First-principles data

According to r2SCAN+rVV10 with HSE06 band edges, the Pm-3m RuAl(100)/I-43m Ca4Al6O13(100) interface (remark: this method failed a lab check: a barrier's change between two metals on one substrate) has an electron barrier height of 1.83 eV and a hole barrier height of 3.77 eV.
At the r2SCAN+rVV10 level, Fm-3m Rh(111)/R-3m Sr3P2O8(0001) (remark: this method failed a lab check: work of separation) shows an interface separation energy of 0.717 J/m².